Calculated properties

formula & symmetry & case & theory & remark & result \\
\hline
CaPdO3 & P63/mmc & - & PBEsol+DMFT & - & highest long-lived on-site d-electron moment in the paramagnetic (PM) phase 0.000 μ_B; largest unscreened (instantaneous) d-shell local moment 1.105 μ_B \\
MgLa2CrO6 (magnesium lanthanum chromium oxide) & No. 148 & - & PBEsol+DMFT & - & highest long-lived on-site d-electron moment in the paramagnetic (PM) phase 1.943 μ_B; largest unscreened (instantaneous) d-shell local moment 2.285 μ_B \\
MnRu4Pb3 intermetallic & No. 139 & (001) plane strained biaxially by +1.6%, remaining dimensions unchanged & PBEsol+DMFT & - & highest long-lived on-site d-electron moment in the paramagnetic (PM) phase 3.926 μ_B; largest unscreened (instantaneous) d-shell local moment 4.038 μ_B \\
InSnCrCl6 & P3 & - & PBEsol+DMFT & - & highest long-lived on-site d-electron moment in the paramagnetic (PM) phase 3.035 μ_B; largest unscreened (instantaneous) d-shell local moment 3.194 μ_B \\
Co4Fe3Ni intermetallic & No. 115 & - & PBEsol+DMFT & - & highest long-lived on-site d-electron moment in the paramagnetic (PM) phase 1.736 μ_B; largest unscreened (instantaneous) d-shell local moment 2.341 μ_B \\
Ru5Pt3 & C2/m & - & PBEsol+DMFT & - & highest long-lived on-site d-electron moment in the paramagnetic (PM) phase 0.192 μ_B; largest unscreened (instantaneous) d-shell local moment 1.605 μ_B; quasiparticle mass enhancement 1.195 \\
Mn6InGa3Al2 & Cm & - & PBEsol+DMFT & - & highest long-lived on-site d-electron moment in the paramagnetic (PM) phase 2.656 μ_B; largest unscreened (instantaneous) d-shell local moment 3.025 μ_B \\
CrCl3 & Pm-3m & on the lattice of MoCl3 & PBEsol+DMFT & - & highest long-lived on-site d-electron moment in the paramagnetic (PM) phase 3.031 μ_B; largest unscreened (instantaneous) d-shell local moment 3.181 μ_B \\
FeCoSn intermetallic & No. 156 & - & PBEsol+DMFT & - & highest long-lived on-site d-electron moment in the paramagnetic (PM) phase 2.513 μ_B; largest unscreened (instantaneous) d-shell local moment 2.711 μ_B \\
Al2 Fe2 Ir2 Ni1 Ti1 & No. 115 & - & PBEsol+DMFT & not the ground state & highest long-lived on-site d-electron moment in the paramagnetic (PM) phase 0.879 μ_B; largest unscreened (instantaneous) d-shell local moment 1.915 μ_B; quasiparticle mass enhancement 1.862 \\
CoFe7B4 (cobalt iron boride) & No. 38 & - & PBEsol+DMFT & - & highest long-lived on-site d-electron moment in the paramagnetic (PM) phase 1.174 μ_B; largest unscreened (instantaneous) d-shell local moment 2.032 μ_B; quasiparticle mass enhancement 2.140 \\
B19 TiAu & Pmma & - & PBEsol+DMFT & - & highest long-lived on-site d-electron moment in the paramagnetic (PM) phase 0.588 μ_B; largest unscreened (instantaneous) d-shell local moment 1.746 μ_B; quasiparticle mass enhancement 1.629 \\
PdFe4Co4Ni intermetallic & No. 99 & - & PBEsol+DMFT & - & highest long-lived on-site d-electron moment in the paramagnetic (PM) phase 2.432 μ_B; largest unscreened (instantaneous) d-shell local moment 2.684 μ_B \\
LuNiIn2 intermetallic & No. 63 & - & PBEsol+DMFT & - & highest long-lived on-site d-electron moment in the paramagnetic (PM) phase 0.031 μ_B; largest unscreened (instantaneous) d-shell local moment 0.980 μ_B; quasiparticle mass enhancement 1.080 \\
MnSn2 intermetallic & No. 123 & - & PBEsol+DMFT & not the ground state & highest long-lived on-site d-electron moment in the paramagnetic (PM) phase 2.739 μ_B; largest unscreened (instantaneous) d-shell local moment 3.077 μ_B \\
TaMnAl2 & P4/mmm & - & PBEsol+DMFT & - & highest long-lived on-site d-electron moment in the paramagnetic (PM) phase 2.156 μ_B; largest unscreened (instantaneous) d-shell local moment 2.678 μ_B \\
MoPt3 intermetallic & No. 221 & (001)-plane biaxial strain: +1.5% & PBEsol+DMFT & - & highest long-lived on-site d-electron moment in the paramagnetic (PM) phase 0.798 μ_B; largest unscreened (instantaneous) d-shell local moment 1.977 μ_B; quasiparticle mass enhancement 1.397 \\
Ta8CoPd3 intermetallic & No. 123 & - & PBEsol+DMFT & - & highest long-lived on-site d-electron moment in the paramagnetic (PM) phase 0.297 μ_B; largest unscreened (instantaneous) d-shell local moment 1.448 μ_B; quasiparticle mass enhancement 1.065 \\
TiMnAu6 intermetallic & No. 123 & - & PBEsol+DMFT & - & highest long-lived on-site d-electron moment in the paramagnetic (PM) phase 3.881 μ_B; largest unscreened (instantaneous) d-shell local moment 3.942 μ_B \\
MnFe3Co3Pt intermetallic & No. 99 & - & PBEsol+DMFT & not the ground state & highest long-lived on-site d-electron moment in the paramagnetic (PM) phase 3.240 μ_B; largest unscreened (instantaneous) d-shell local moment 3.484 μ_B \\
MnB4 (manganese boride) & No. 58 & - & PBEsol+DMFT & - & highest long-lived on-site d-electron moment in the paramagnetic (PM) phase 0.443 μ_B; largest unscreened (instantaneous) d-shell local moment 1.793 μ_B; quasiparticle mass enhancement 1.883 \\
Fe2Al3Si (iron aluminum silicide) & No. 227 & - & PBEsol+DMFT & - & highest long-lived on-site d-electron moment in the paramagnetic (PM) phase 0.236 μ_B; largest unscreened (instantaneous) d-shell local moment 1.643 μ_B; quasiparticle mass enhancement 1.314 \\
MnCu5 intermetallic & No. 65 & same cell size and shape as MnNi5 & PBEsol+DMFT & - & highest long-lived on-site d-electron moment in the paramagnetic (PM) phase 3.332 μ_B; largest unscreened (instantaneous) d-shell local moment 3.496 μ_B \\
HfRuCl6 (hafnium ruthenium chloride) & No. 162 & - & PBEsol+DMFT & - & highest long-lived on-site d-electron moment in the paramagnetic (PM) phase 0.061 μ_B; largest unscreened (instantaneous) d-shell local moment 1.089 μ_B \\